First-principles data

the titanium germanide Ti2Ge [I4/mmm] was studied in PBEsol, where its density of states within about 0.2 eV of the Fermi energy equals 0.914 states/eV per atom. the titanium aluminum germanide Ti4Al7Ge [C2] (pair arrangement: intermediate) was studied in LDA, where its density of states within about 0.4 eV of the Fermi energy equals 0.511 states/eV per atom. A (110) slab of Zr2PdGa intermetallic [P4/mmm] (8.5 Å thick film) was studied in HSE06 (remark: doubtful: it includes the strain energy of another functional's geometry), where its E_surf equals 1.60 J/m^2. Within PBEsol, an aluminum-for-gallium substitution in titanium gallium oxide Ti3Ga2O [P4132] (substituted fraction x = 1/8) is found to have a density of states within about 0.4 eV of the Fermi energy of 0.485 states/eV per atom. Within PBEsol, a (10-10)-oriented film of MgPd3Cu2 intermetallic (t_film ≈ 7 Å, surface ∥ parent {211}_cubic, outermost Cu → Ag) is found to have an avg. NN distance rNN of 2.549 angstrom, a distance between the outermost atomic planes of 6.513 angstrom and a dNN between a substituted site and the rest of the film of 2.612 angstrom. Within PBEsol, a (11-20) slab of Co2Pd3Ni2 intermetallic [R3m] (5.2 Å thick film) is found to have a net magnetization of 0.91 μB per atom. Within HSE06, Ca substituting for Ba in BaAg2Sb2 [Cmme] (1 in 6) is found to have a density of states within about 0.4 eV of the Fermi energy of 0.231 states/eV per atom. A neutral Zr vacancy in Mg3ZrIr4 [P4/mmm] (32-atom cell, from the pure elements) was studied in OFR2 (remark: doubtful: it includes the strain energy of another functional's geometry), where its E_form equals 6.36 eV. A (001) slab of magnesium cadmium oxide MgCd4O5 [I4/m] (4.6 Å thick film) was studied in HSE06, where its calculated Eg (direct) equals 2.314 eV. A nanosheet of Sb4S2SeTe3 [Cm] (layer count 3) was studied in GAM (remark: doubtful), where its work function φ equals 5.88 eV. Within TM, Ag7Al intermetallic [Fm-3m] (remark: doubtful) is found to have a density of states within about 0.4 eV of the Fermi energy of 0.252 states/eV per atom. Within HSE06, TiAg2Al intermetallic [P4/mmm] is found to have a density of states within about 0.2 eV of the Fermi energy of 0.425 states/eV per atom, a spin polarization P close to the Fermi level of 2.83 % and a highest spin magnetic moment among all atomic sites of 1.194 μB.